compound; symmetry; system; functional; remark; formation energy [eV]
ReOF2; -; v_F^0 (site 2 of 2) in a sheet, 32-atom cell, from the pure elements; GGA-PBEsol; -; 4.02
Al4P2AsSb; Amm2; neutral Sb-on-P antisite, 48-atom cell, from the pure elements; PET-OMat-S (machine-learned potential); -; 0.98
Pt7PdGe3Si5; Pm; v_Pt^0 (next to 4 Ge, 4 Pt and 2 Si), 32-atom cell, from the pure elements; GGA-PBEsol; -; 1.14
Cs2HfBrI5; I4mm; I_Hf^0, 36-atom cell, from the pure elements; AM05; doubtful: it includes the strain energy of another functional's geometry; 6.33
ordered ZnS0.5Se0.5; Pmc21; v_Zn^0 (site 4 of 4), 32-atom cell, from the pure elements; r²SCAN+D4; -; 4.11
Sn2Si6C7Ge; R3m; v_C^0 (site 6 of 7), 48-atom cell, from the pure elements; PET-MAD-S 1.6 (machine-learned potential); -; 4.36
Ca3Pd2In3Ge; P31m; v_In^0, 27-atom cell, from the pure elements; r2SCAN meta-GGA; -; 1.37
InGaAs2; Pmm2; neutral Ga vacancy (site 1 of 2), 24-atom cell, from the pure elements; r²SCAN+D3(BJ)-ATM; doubtful; 3.60
ordered SrPd2Ga1.5Al0.5; P-4m2; Pd_Ga^0 (4-fold site), 40-atom cell, from the pure elements; MS-B86bl; doubtful: it includes the strain energy of another functional's geometry; 0.50
NbPt12Al3; P4/mmm; neutral Al vacancy (site 1 of 2), 32-atom cell, from the pure elements; GGA-PBEsol; -; 3.83
Sc3ZnO; Pm-3m; Ar_i^0, 40-atom cell, from the pure elements; r2SCAN meta-GGA; -; 6.50
GeTiTe3; -; v_Te^0 in a sheet, 30-atom cell, from the pure elements; SevenNet-l3i5 (machine-learned potential); -; 1.01